{"compound": "Be3Si2O7", "space_group": "R32", "method": "r2SCAN", "net magnetic moment [μB/atom]": 0.00}
{"compound": "In3GeO6", "space_group": "Ia-3", "method": "r2SCAN", "density [g/cm³]": 6.79, "energy above competing phases [meV/atom]": 148, "cohesive energy [eV/atom]": 4.47, "states at Fermi level [per eV per atom]": 0.09}
{"compound": "ZnVN2", "space_group": "I-42d", "system": "(213) surface", "method": "r2SCAN", "surface energy [J/m2]": 1.44}
{"compound": "Ti2PoO6", "space_group": "C2/m", "method": "r²SCANh", "calculated band gap [eV]": 2.46}
{"compound": "KAlSnSb2", "space_group": "P3m1", "method": "r²SCAN+rVV10", "net magnetic moment [μB/atom]": 0.00}
{"compound": "LaMoO3", "space_group": "R-3", "method": "r²SCAN+U", "largest atomic moment [μB]": 1.77, "magnetisation [T]": 0.00, "lead of parallel spins over the best other order [meV per magnetic atom]": -6}
{"compound": "VMo2C2", "space_group": "R-3m", "method": "r²SCAN, intrinsic part, bands filled at 300 K", "spin Hall conductivity in r2SCAN with the spin along its own flow [ħ/e S/cm]": 59, "spin Hall conductivity in r2SCAN [ħ/e S/cm]": -294}
{"compound": "NaInTe2", "space_group": "I4/mcm", "method": "GW (G₀W₀@r²SCAN)", "calculated band gap [eV]": 1.68}
{"compound": "LuYN2", "space_group": "R-3m", "system": "(10-14) surface", "method": "r2SCAN", "surface energy [J/m2]": 1.21}
{"compound": "GaGeSe", "space_group": "R-3m", "method": "r²SCAN+D4", "bulk modulus [GPa]": 37}
{"compound": "Ba3CaTe2S3", "space_group": "P63/m", "method": "r²SCAN+rVV10", "bulk modulus [GPa]": 30}
{"compound": "Zr2CCl2", "space_group": "P-3m1", "method": "r2SCAN", "formation energy [eV/atom]": -1.74}
{"compound": "LiIn3GaP3TeS", "space_group": "C2", "method": "HSE06", "calculated least direct gap [eV]": 1.30}
{"compound": "Li2ZnNi2TiO6", "space_group": "C2/m", "method": "HSE06", "calculated least direct gap [eV]": 4.22}
{"compound": "Pd2Al", "space_group": "Fm-3m", "system": "(210) surface", "method": "PBEsol", "work function [eV]": 4.53}
{"compound": "Ta7W", "space_group": "P-4m2", "method": "r2SCAN", "formation energy [eV/atom]": 0.04}
{"compound": "AgTaO3", "space_group": "R-3c", "method": "r²SCAN+rVV10", "bulk modulus [GPa]": 202}
{"compound": "LiBaInTe2", "space_group": "R3m", "method": "r2SCAN", "formation energy [eV/atom]": -1.19}
{"compound": "YIrN2", "space_group": "R-3m", "method": "r2SCAN", "density [g/cm³]": 11.09, "energy above competing phases [meV/atom]": 190, "cohesive energy [eV/atom]": 6.00}
{"compound": "LaSbS4", "space_group": "Pc", "method": "HSE06", "calculated band gap [eV]": 0.52}
{"compound": "HgZn2Be7Te10", "space_group": "C2", "system": "(10-3) surface", "method": "r²SCAN+rVV10", "surface energy [J/m2]": 0.48}
{"compound": "CdAlSiAs3", "space_group": "P31", "method": "r2SCAN", "formation energy [eV/atom]": -0.32}
{"compound": "Bi2O3F", "space_group": "Amm2", "method": "G₀W₀@r²SCAN", "narrowing of the bands at the Fermi level by G0W0 from r2SCAN [%]": -8, "occupied bandwidth by G0W0 from r2SCAN [eV]": 6.97, "quasiparticle weight Z at the Fermi level by G0W0 from r2SCAN": 0.58}
{"compound": "chalcopyrite BeSiN2", "space_group": "I-42d", "method": "HSE06", "calculated least direct gap [eV]": 4.88, "density [g/cm³]": 3.27, "experimental value": "BeSiN2 (wurtzite, P63mc): density 3.12 g/cm³ (pycnometric)"}